Simulation summary

We ran HISS on Co3 Mn1 Ni2 [Amm2] and found that its magnetic moment is 1.8 μB/atom.

When C$_{28}$H$_{12}$F$_4$N$_4$O$_2$S$_2$ [P$\bar{1}$] is calculated with rVV10 (remark: doubtful: two programs disagree under rVV10), the electron effective mass is 1.74 m_e.

We ran DFT (PBEsol) on As3 Fe2 P5 Si8 [P1] (ordering with P1 symmetry, 58% of pairs unlike) and found that its volume is 16 Å³/atom.

We ran DFT (PBEsol) on Fe1 Mn1 Ni1 Pd1 [Pmmm] (pressure: 3 GPa) and found that its computed band gap is 0.0 eV.

We ran HSE06+D3(BJ) on Cl2 F3 I1 Si1 [Cmce] (remark: without LO-TO splitting) and found that its highest zone-center phonon is 1030 cm-1.

We ran r2SCAN meta-GGA on Ag1 Al4 Ir1 Ni2 [I4mm] and found that its volume is 13 Å³/atom.

When Au1 Br6 Se2 [P$\bar{1}$] is calculated with r2SCAN+D3(BJ) (remark: doubtful), the longest distance from Br to its first shell of neighbours is 2.540 Å.

When Al1 Co2 Ta2 [P4/mbm] is calculated with TASK, the computed band gap is 0.0 eV.

We ran r2SCAN meta-GGA on sodium hydrogen selenide [P2$_1$/m] and found that its volume is 19 Å³/atom.

When lithium trisilicate [Pbcm] (under uniaxial strain of +0.8% in the [100] direction) is calculated with r2SCAN meta-GGA (remark: doubtful), the hole mass (harmonic mean over directions) is 4.534 m_e.

We ran PET-MAD-S 1.6+D3(BJ) (machine-learned potential) on Cd2 Hg4 S3 Se3 [P3m1] and found that its lowest optical phonon at the zone centre (negative if imaginary) is 16.17 cm⁻¹.

We ran DFT (PBEsol) on CuFe2Se4 [C2/m] and found that its volume is 16 Å³/atom.